Computed values

Task: estimate the r2SCAN+rVV10 with HSE06 band edges result for As on Mo's site in 2H-MoS2 in P63/mmc (in the growth that favours it most, with chemical potentials relative to the elements of -0.43 eV for As and -2.97 eV for Mo) (remark: not checked against measurements).
Answer: formation energy E_f of the defect with charge 0 for a Fermi level at the top of the valence band 3.18 eV, formation energy E_f of the defect with charge -1 for a Fermi level at the top of the valence band 3.56 eV, formation energy E_f of the defect with charge -2 for a Fermi level at the top of the valence band 4.95 eV and defect formation energy with E_F halfway between the VBM and CBM 2.82 eV

Q: What does rev-vdW-DF2//r2SCAN+rVV10 give for MoO2Cl2 adsorbed on a full inhibitor layer of butanethiol (bound by BuSH + OH* → C4H9S* + H2O; 4.1 per nm²) on amorphous WO3 with 4.1 OH/nm² (model of the native oxide on W) (1.46 nm² cell) (remark: not checked against measurements; one patch of a glass that a learned potential made)?
A: The ΔE_ads for the molecularly adsorbed state (negative = stable) is -0.59 eV.

Q: What does PBEsol ΔSCF on r2SCAN geometries give for an O atom (bonded to 3 Hf at 2.08 to 2.12 Å; 3.1 Å from the defect's centre; 4.3 Å into the monoclinic HfO2(010) from the electrode's outer plane) at N on O's site (4.3 Å into the monoclinic HfO2(010) from the electrode's outer plane) in a stack of monoclinic HfO2(010) between TiN(001) electrodes (remark: atoms' shifts narrowly missed their lab check; one small model of the interface; the stack has a lower, rebuilt form; includes a wider rearrangement of the stack)?
A: The change in the same atom's O 1s binding energy on introducing the defect is 0.61 eV, the initial-state component of the O 1s CLS vs. the same atom in the defect-free cell is 0.55 eV and the final-state contribution to the O 1s core-level shift relative to the same atom without the defect is 0.06 eV.

Task: estimate the harmonic transition-state theory on optB88-vdW//rev-vdW-DF2 result for MoO2F2* + H* → MoO2F* + HF* on Mo(110) (10.7 H/nm² precoverage) (1.12 nm² cell) (remark: the same calculation in rev-vdW-DF2 missed its lab check on clean surfaces' barriers; the barrier may be too high, as the path starts above the reactants' lowest state; only an estimate, as no saddle converged; may be too fast, as any rise to the separated fragments isn't counted).
Answer: log₁₀(k_1/s⁻¹), forward step, per site with θ = 1 for each adsorbed reactant, T = 200 °C -6.7, log₁₀(k_1/s⁻¹), forward step, per site with θ = 1 for each adsorbed reactant, T = 300 °C -3.2 and log₁₀(k_1/s⁻¹), forward step, per site with θ = 1 for each adsorbed reactant, T = 400 °C -0.7